Simulation summary

We ran ωB97M-V//ωB97X-D3(BJ) on the gas-phase dissociation Ru(allyl)(CO)3⁺ → Ru(allyl)(CO)2⁺ + CO (remark: not checked against measurements; far from the other functionals) and found that its dissociation energy D_0 is 1.58 eV. When MoCl5 adsorbed on a full inhibitor layer of (dimethylamino)trimethylsilane (bound by SiMe3(NMe2) → SiC5H14N* + ½ H2; 2.0 per nm²), less one molecule per cell, on clean (0001) facet of Co (1.47 nm² cell) is calculated with optB88-vdW//r2SCAN+rVV10 (remark: not checked against measurements), the non-dissociative adsorption energy (negative if bound) is -4.67 eV. We ran HSE06 on r2SCAN geometries on an H atom (of a hydroxyl; nearest O at 0.991 and 1.71 Å; its O has Zn at 1.94 Å (which has 4 O), Zn at 2.22 Å (5 O), In at 2.26 Å (6 O)) at interstitial H (charge +1; as a hydroxyl; nearest metals Zn at 2.2 Å, Zn at 2.3 Å, Zn at 2.4 Å, In at 2.8 Å and In at 2.9 Å) in amorphous multicomponent oxide with In, Ga and Zn cations in a mole ratio of 5:1:6 (remark: such values missed their lab check, which had only other elements; a learned potential made the glass) and found that its ²H QCC (C_Q) is 0.213 MHz and its asymmetry ηQ of the quadrupole coupling tensor is 0.06. We ran transition-state theory with Eckart tunneling on PBE0-D3(BJ)//ωB97X-D3(BJ) on the reaction SiHCl₃(g) + Si₂H₆(g) → SiH₃SiHCl₂(g) + SiH₃Cl(g) (remark: not checked against measurements) and found that its log₁₀ of the rate coefficient in cm³ molecule⁻¹ s⁻¹ at 100 °C in the high-pressure limit is -46.0, its log₁₀ of the rate coefficient in cm³ molecule⁻¹ s⁻¹ at 200 °C in the high-pressure limit is -39.3, its log₁₀ of the rate coefficient in cm³ molecule⁻¹ s⁻¹ at 300 °C in the high-pressure limit is -34.9 and its log₁₀ of the rate coefficient in cm³ molecule⁻¹ s⁻¹ at 400 °C in the high-pressure limit is -31.8. When dissolved Ru in MoP (P-6m2) (rich limits set by the pure elements or spontaneous vacancies, ignoring other compounds) is calculated with optB86b-vdW on r2SCAN geometries (remark: not checked against measurements), the Mo-rich equilibrium activation enthalpy of interstitial diffusion, with its most stable site as the zero of energy is 6.06 eV and the P-rich equilibrium activation enthalpy of interstitial diffusion, with its most stable site as the zero of energy is 7.43 eV. We ran harmonic transition-state theory on RPBE//rev-vdW-DF2 on RhCl(PF₃)₂* → RhCl(PF₃)* + PF₃* on Rh(111) precovered with 6.4 Cl atoms/nm² (1.57 nm² cell) (remark: the saddle has no imaginary mode on a rigid slab; any barrier to entering the layer is left out; the saddle is mainly another motion than the bond's breaking; may be too fast, as any rise to the separated fragments isn't counted) and found that its log10(reaction probability per collision from the gas) at 300 °C, site blocking by the layer ignored is -18.3. We ran HSE06 on r2SCAN geometries on an O atom (bonded to 2 In and 2 Zn; 3.03 Å from the defect) at interstitial H (charge +1; as a hydroxyl; nearest metals Ga at 2.4 Å, In at 2.7 Å, Ga at 2.8 Å, In at 2.8 Å and In at 2.8 Å) in amorphous In-Ga-Zn oxide (In:Ga:Zn = 4:2:3) (remark: such values missed their lab check; a learned potential made the glass) and found that its ¹⁷O quadrupole coupling constant (C_Q) is -2.78 MHz. We ran rev-vdW-DF2 on the reaction Mo(acac)* + O* → Mo* + CH3C(O)2CHC(CH3)O* on Mo(110) (acac: acetylacetonate) (remark: this method missed its lab check; only an estimate, as no saddle converged) and found that its activation barrier with respect to the separately adsorbed reactants is 1.32 eV. When a surface Ni atom (bonded to 4 Si, and to S of the adsorbate; 0.2 Å above the adsorbate-free surface's top heavy atom; one of 2 alike) beside intact adsorbed H2S on bare NiSi(010), in the setting Pnma, whose b is the shortest axis (coverage 0.89 per nm²) is calculated with RPBE ΔSCF on r2SCAN+rVV10 geometries (remark: its lab check passed, but had no case like this; the thin slab distorts; the surface is metastable, as it has a lower form; its calibration, in a metal, may not carry over; at best metastable, as a reacted form is lower; a bond of the surface opens), the BE(Ni 2p3/2) relative to the Fermi edge with single-line experimental calibration is 852.94 eV. We ran ωB97X-D3(BJ) on the Ta(CH₃)Cl₄···Al(CH₃)₂Cl product complex formed by gas-phase ligand exchange between TaCl₅ and Al(CH₃)₃ (singlet) and found that its Al-Cl internuclear distance for the bond formed in going from reactants to products is 2.29 Å and its Mayer bond order for the aluminum–chlorine bond established in the course of the reaction is 0.62. We ran transition-state theory with Eckart tunneling on r2SCAN-D4//ωB97X-D3(BJ) on the gas-phase reaction H2O + cyclo[OSiH2OSiH2] → HOSiH2OSiH2OH (second reactant: a molecular model of a siloxane ring of two Si; surface modeled: silica) (remark: not checked against measurements) and found that its log₁₀ of the rate coefficient in cm³ molecule⁻¹ s⁻¹ at 100 °C in the high-pressure limit is -18.2, its log₁₀ of the rate coefficient in cm³ molecule⁻¹ s⁻¹ at 200 °C in the high-pressure limit is -17.1, its log₁₀ of the rate coefficient in cm³ molecule⁻¹ s⁻¹ at 300 °C in the high-pressure limit is -16.3 and its log₁₀ of the rate coefficient in cm³ molecule⁻¹ s⁻¹ at 400 °C in the high-pressure limit is -15.7. When YNiIn (P6̄2m) (r2SCAN structure) is calculated with DFT-PBEsol, the vF (Fermi-surface average) is 3.83 ×10⁵ m/s. We ran DFT-r2SCAN on an O atom (bonded to 1 Ga and 2 Zn; 2.71 Å from the defect) at interstitial H (charge -1; as H on metal; nearest metals In at 1.8 Å, Zn at 2.0 Å, Zn at 2.4 Å, Zn at 2.5 Å and In at 3.2 Å) in amorphous InGaZnO4 of low density (5.24 g/cm³) (remark: such values missed their lab check; a learned potential made the glass; usually not the lowest form at this charge) and found that its ¹⁷O quadrupole coupling constant (C_Q) is 4.71 MHz and its asymmetry ηQ of the quadrupole coupling tensor is 0.35. We ran r2SCAN-D4//PBE0-D3(BJ) on the gas-phase reaction Hf(NEtMe)4 + HF → HfF(NEtMe)3 + HNEtMe (remark: not checked against measurements; the reactants first form a complex; a lower saddle may have been missed; the barrier from the reactants' complex may be much higher) and found that its enthalpy of activation at 298 K (one step, relative to separated reactants) is -58.2 kJ/mol. When tetrakis(dimethylamido)hafnium adsorbed on a full inhibitor layer of chlorotrimethylsilane (bound by SiMe3Cl + H* → SiC3H9* + HCl; 2.5 per nm²) on OH-terminated amorphous HfO₂ (6.7 OH nm⁻²) (1.19 nm² cell, gas at 10 Pa) is calculated with transition-state theory on ωB97M-V//r2SCAN+rVV10 (remark: not checked against measurements; one patch of a glass that a learned potential made; with estimated vibrations), the log10 of the equilibrium fractional coverage by the intact molecule at 250 °C, ignoring reactions is -5.8. When an adlayer of SiCl on the Si termination of Mo₃Si(110) (1.35 nm² cell) is calculated with rev-vdW-DF2 (remark: not checked against measurements; at best metastable in rev-vdW-DF2; lies above a mixture of thinner and denser layers in rev-vdW-DF2), the average formation energy per adsorbate at a coverage of 10.3 nm⁻², relative to gas-phase SiH₄, HCl and H₂ is -1.10 eV and the average formation energy per adsorbate at a coverage of 11.1 nm⁻², relative to gas-phase SiH₄, HCl and H₂ is -0.96 eV. When H₂ adsorption on Ge(100)-2×1 with a single Cl on each atom of every dimer (coverage 0.78 per nm², intact) is calculated with HSE06-D3//r2SCAN+rVV10 (remark: not checked against measurements), the energy of adsorption, negative when adsorption is favorable is -0.06 eV. We ran HSE06 ΔSCF on an O atom (bonded to 3 Al at 1.77 to 2.12 Å; 2.8 Å from the defect's centre; 2.7 Å into the amorphous Al2O3 from the interface) at an O vacancy (charge 0; 3.3 Å into the amorphous Al2O3 from the interface) in a stack of Al₂O₃/In₀.₅Ga₀.₅As(001) stack (cation-terminated substrate) (remark: atoms' shifts narrowly missed their lab check; one small model of the interface; the alloy is an ordered stand-in) and found that its O 1s binding energy shift with respect to the same atom without the defect is 0.48 eV. When bis(ethylcyclopentadienyl)ruthenium adsorbed on a full inhibitor layer of acetic acid (bound by AcOH + OH* → C2H3O2* + H2O; 3.9 per nm²) on OH-terminated amorphous Ta₂O₅ (4.7 OH nm⁻²) (1.27 nm² cell) is calculated with r2SCAN+rVV10 (remark: one patch of a glass that a learned potential made; the slab has a lower form), the nearest-neighbor distance from the molecule's Ru to inhibitor H is 2.94 Å, the z-position of the precursor Ru relative to the top heavy atom of the undisturbed layer is 0.1 Å and the net molecular charge in the adsorbed state (Bader partitioning) is 0.04 e. We ran PBEsol ΔSCF on r2SCAN+rVV10 geometries on a Hf atom (in C6H19BHfN3O2; bonded to 3 N and O, and to O of the surface) of the adsorbed product of the step B-O-H* + Hf(NMe2)4 → B-O-Hf(NMe2)3* + HNMe2 (earlier: BCl3 binds at O-H and loses Cl as HCl, then H2O replaces the grafted group's Cl with OH, releasing HCl (twice)) on α-cristobalite SiO2(101) with 4.9 single silanols per nm² (coverage 0.61 per nm²) (remark: its lab check passed, but had no case like this; its calibration, in a metal, may not carry over; the product may have lower forms; less sure for a transition metal in a compound) and found that its Hf 4f7/2 core-electron binding energy (CEBE) from the adsorbate-free substrate's vacuum level on a scale anchored to one measured line is 20.54 eV. We ran r2SCAN+rVV10//rev-vdW-DF2 on NHN(ads) → NH(ads) + N(ads) on the Ru(0001) surface (remark: not checked against measurements) and found that its surface reaction energy ΔE, each adsorbate in its own cell is -2.45 eV. We ran DFT-HSE06 on the C_{N}-V_{N} complex in sinoite (disilicon dinitride oxide) (charge +3, spin 1/2, about C1 symmetry, nucleus: Si with 1 O at 1.56 Å, 1 N at 1.64 Å and 1 C at 1.75 Å, 1.75 Å from the atom with the most spin) and found that its local spin population from Voronoi analysis is 0.018 electrons, its integrated s spin density inside the atomic PAW sphere is -0.006 electrons, its spin-up minus spin-down p occupation in the atom's PAW sphere is -0.004 electrons and its d contribution to the site's PAW-sphere spin magnetisation is 0.013 electrons. We ran binary-encounter-Bethe (BEB) theory on Hartree-Fock orbitals with an ωB97M-V threshold on gaseous RhS (name: rhodium monosulfide) (remark: not checked against measurements; Hartree-Fock's electronic state may differ from DFT's) and found that its total EI cross section (10 eV) is 0.383 Å², its total EI cross section (12 eV) is 1.24 Å², its total EI cross section (15 eV) is 2.69 Å², its total EI cross section (20 eV) is 4.83 Å², its total EI cross section (30 eV) is 7.38 Å² and its total EI cross section (50 eV) is 9.16 Å². When an isolated Y⁰–La⁰ atom pair (lowest electronic state found, relative to the separate atoms) is calculated with scalar-relativistic Hartree-Fock (remark: not checked against measurements), the energy relative to the separated atoms at R = 1.4 Å is 63.20 eV, the energy relative to the separated atoms at R = 1.5 Å is 43.74 eV, the energy relative to the separated atoms at R = 1.6 Å is 30.41 eV, the energy relative to the separated atoms at R = 1.8 Å is 14.70 eV, the energy relative to the separated atoms at R = 2 Å is 6.941 eV and the energy relative to the separated atoms at R = 2.2 Å is 3.100 eV. When the Ga_{Ge} defect in zinc-blende GeSi is calculated with DD-RSH-CAM, the shortest Ga–Si separation, defect charge 0 is 2.38 Å and the gallium displacement from the lattice site in the 0 charge state is 0.00 Å. When the reaction CH4* → CH3* + H* on Al-terminated θ-CuAl2(001) precovered with 8.2 CH3 per nm² (1.46 nm² cell) is calculated with harmonic transition-state theory on rev-vdW-DF2 (remark: this method missed its lab check on clean surfaces' barriers; the surface itself rearranges; the layer rearranges into a higher form than its reference, and a lower one may exist), the log10 of the reverse rate coefficient in s⁻¹ per surface site at 300 °C, for unit coverages of the reacting species is 1.1. We ran DFT-PBEsol on SnS-type monolayer SnS (in a form with no polar shift, on its own relaxed lattice) (remark: not checked against measurements) and found that its total energy with respect to the polar structure is 1.33 meV per 4-atom cell. We ran DFT (LDA) on a bilayer of H-MoSTe (Te-Mo-S from the bottom) on WSe2 in AbA CaC stacking (sites lettered from the bottom, anions in capitals, strained to a common lattice) (remark: not checked against measurements) and found that its relative energy with respect to AbA BcB stacking is -7.95 meV per unit cell, its d_int (distance between the layers' facing atomic planes) is 3.260 Å, its potential step ΔV (upper minus lower vacuum) is -1277.1 mV, its interlayer shear frequency ωS in the rigid-layer model is 18.1 cm-1 and its interlayer breathing frequency ωLB in the rigid-layer model is 26.9 cm-1. When gas-phase ligand exchange between SiCl(CH₃)₃ and Al(CH₃)₃ to form Si(CH₃)₄ and Al(CH₃)₂Cl is calculated with PBE0-D3(BJ)//ωB97X-D3(BJ) (remark: not checked against measurements), the molar reaction enthalpy ΔrH at T = 298 K is -59.9 kJ/mol. We ran ωB97M-V/C-PCM//B3LYP-D4 with no outer waters on the reaction [Ni(H₂O)₆]²⁺ + C₄H₄O₄²⁻ ⇌ [Ni(C₄H₄O₄)(H₂O)₅] + H₂O in aqueous solution (ligand, in any protonation state: succinate) (remark: the same calculation in ωB97M-V/SMD missed its lab check) and found that its base-10 logarithm of the binding constant K at 25 °C is 22.1. We ran r2SCAN on r2SCAN+rVV10 geometries on a Mo atom (in ClMoO2; bonded to 2 O and Cl, and to 2 N and Ga of the surface) of the adsorbed product of the step MoO2Cl2 → MoO2Cl* + Cl* on bare GaN(10-10) (coverage 1.01 per nm²) (remark: the product may have lower forms) and found that its Q_Bader of Mo (ground state) is 2.46 e. When the Ru_{Al} defect in CuAl (C2/m) (the 2d Al site, cell with β = 125°) is calculated with PBEsol + defect scattering theory (remark: not checked against measurements), the orientationally averaged specific residual resistivity (dilute limit) is 23.0 μΩ cm per at.%.